DFT results

LiAuAl2Se4 (#121)
functional: r2SCAN
elastic tensor component C11: 71.85 GPa
elastic tensor component C12: 50.68 GPa
elastic tensor component C13: 41.07 GPa
elastic tensor component C33: 69.71 GPa
elastic tensor component C44: -6.77 GPa

TiTa2MoO6 (#146)
functional: MACE-MPA-0 (machine-learned potential)
remark: doubtful: it relaxed to a cell whose proportions differ from the given one's by over 8%
elastic tensor component C11: 226.7 GPa
elastic tensor component C12: 203.6 GPa
elastic tensor component C13: 172.9 GPa
elastic tensor component C33: 185.8 GPa
elastic tensor component C44: 20.43 GPa

NaCl-type InAs
functional: r2SCAN
remark: doubtful
elastic tensor component C11: 149.3 GPa

TiCu3 (#221)
functional: optB88-vdW
remark: doubtful
elastic tensor component C11: 124.9 GPa

FePtSi (P63/mmc)
functional: PBEsol
remark: doubtful: the cell is unstable against strain in DFT
elastic tensor component C11: 229.9 GPa
elastic tensor component C12: 299.4 GPa
elastic tensor component C13: 124.9 GPa
elastic tensor component C33: 312.2 GPa
elastic tensor component C44: 33.70 GPa

MgAu2F8 (I422)
functional: PET-MAD-S 1.6 (machine-learned potential)
elastic tensor component C11: 38.76 GPa
elastic tensor component C12: 74.26 GPa
elastic tensor component C13: 39.69 GPa
elastic tensor component C33: 130.6 GPa
elastic tensor component C44: 26.42 GPa

TiWGe (#129)
functional: PET-OMat-S (machine-learned potential)
elastic tensor component C11: 183.4 GPa
elastic tensor component C12: 215.4 GPa
elastic tensor component C13: 99.62 GPa
elastic tensor component C33: 324.0 GPa
elastic tensor component C44: 35.84 GPa

Pd3Sn (#225)
functional: PBEsol
remark: doubtful: the cell is unstable against strain in DFT
elastic tensor component C11: 165.2 GPa
elastic tensor component C12: 186.0 GPa
elastic tensor component C44: 88.87 GPa

CsLiWO4 (#82)
functional: PBEsol
remark: doubtful: the cell is unstable against strain in DFT
elastic tensor component C11: 36.32 GPa
elastic tensor component C12: 15.73 GPa
elastic tensor component C13: 19.91 GPa
elastic tensor component C33: 30.96 GPa
elastic tensor component C44: -70.83 GPa

TaMnPd6 (#123)
functional: PBEsol
elastic tensor component C11: 345.4 GPa
elastic tensor component C12: 104.2 GPa
elastic tensor component C13: 165.6 GPa
elastic tensor component C33: 300.3 GPa
elastic tensor component C44: 127.4 GPa
Poisson's ratio from the Hill-averaged bulk and shear moduli: 0.301

Rb3NbSeTe3 (#160)
functional: optB88-vdW
elastic tensor component C11: 19.30 GPa
elastic tensor component C12: 11.85 GPa
elastic tensor component C13: 9.37 GPa
elastic tensor component C33: 27.31 GPa
elastic tensor component C44: 5.30 GPa

Au2In2Sn (#156)
functional: PET-OMAD-S (machine-learned potential)
elastic tensor component C11: 69.02 GPa
elastic tensor component C12: 73.58 GPa
elastic tensor component C13: 50.21 GPa
elastic tensor component C33: 61.93 GPa
elastic tensor component C44: 8.32 GPa

ordered FeIr2In0.75Ga0.25 (#221)
functional: MACE-MPA-0 (machine-learned potential)
elastic tensor component C11: 207.8 GPa
elastic tensor component C12: 216.1 GPa
elastic tensor component C44: 113.5 GPa

Ca3In2O5Se (#123)
functional: PBEsol
remark: doubtful: the cell is unstable against strain in DFT
elastic tensor component C11: 134.5 GPa
elastic tensor component C12: 148.5 GPa
elastic tensor component C13: 55.78 GPa
elastic tensor component C33: 108.2 GPa
elastic tensor component C44: -1.03 GPa

ordered Cs0.5Na0.5Br (#129), fixed CsAgBr2 cell
functional: PET-OMAD-S (machine-learned potential)
elastic tensor component C11: 1.75 GPa
elastic tensor component C12: 46.20 GPa
elastic tensor component C13: 9.31 GPa
elastic tensor component C33: 36.37 GPa
elastic tensor component C44: 2.58 GPa

TaW4MoAs6 (P3m1)
functional: PET-MAD-S 1.6 (machine-learned potential)
elastic tensor component C11: 134.1 GPa
elastic tensor component C12: 157.8 GPa
elastic tensor component C13: 50.62 GPa
elastic tensor component C33: 573.7 GPa
elastic tensor component C44: 14.50 GPa

SrMoF6 (#166)
functional: SevenNet-0 (machine-learned potential)
elastic tensor component C11: -526.1 GPa
elastic tensor component C12: 670.2 GPa
elastic tensor component C13: 39.00 GPa
elastic tensor component C33: 101.8 GPa
elastic tensor component C44: -96.27 GPa

Fe2Ir4GaAl (P4/mmm)
functional: PBEsol
elastic tensor component C11: 411.5 GPa
elastic tensor component C12: 133.4 GPa
elastic tensor component C13: 218.9 GPa
elastic tensor component C33: 325.9 GPa
elastic tensor component C44: 139.1 GPa
Poisson's ratio from the Hill-averaged bulk and shear moduli: 0.333

CS2 (#136), pressure: 1.5 GPa
functional: rVV10
elastic tensor component C11: 17.43 GPa
elastic tensor component C12: 17.45 GPa
elastic tensor component C13: 13.99 GPa
elastic tensor component C33: 23.99 GPa
elastic tensor component C44: 6.10 GPa

GdMnRuGa2 (#119)
functional: PET-OMat-S (machine-learned potential)
elastic tensor component C11: 95.76 GPa
elastic tensor component C12: 103.9 GPa
elastic tensor component C13: 79.00 GPa
elastic tensor component C33: 133.8 GPa
elastic tensor component C44: 40.47 GPa

PtRu8 (#139)
functional: GFN1-xTB (tight binding)
elastic tensor component C11: 170.3 GPa
elastic tensor component C12: 221.1 GPa
elastic tensor component C13: 120.3 GPa
elastic tensor component C33: 304.6 GPa
elastic tensor component C44: 150.6 GPa

HfRuBr6 (#162), fixed HfRuI6 cell
functional: r2SCAN+rVV10
elastic tensor component C11: -0.57 GPa
elastic tensor component C12: -1.66 GPa
elastic tensor component C13: -2.88 GPa
elastic tensor component C33: 45.68 GPa
elastic tensor component C44: 1.50 GPa

Li3BiTe4 (#139)
functional: PET-MAD-S 1.6 (machine-learned potential)
elastic tensor component C11: 71.13 GPa
elastic tensor component C12: 12.33 GPa
elastic tensor component C13: 12.39 GPa
elastic tensor component C33: 48.69 GPa
elastic tensor component C44: -6.94 GPa

AuZn2Ge (#123)
functional: PBEsol
remark: doubtful: the cell is unstable against strain in DFT
elastic tensor component C11: 88.64 GPa
elastic tensor component C12: 108.6 GPa
elastic tensor component C13: 88.49 GPa
elastic tensor component C33: 154.2 GPa
elastic tensor component C44: 19.58 GPa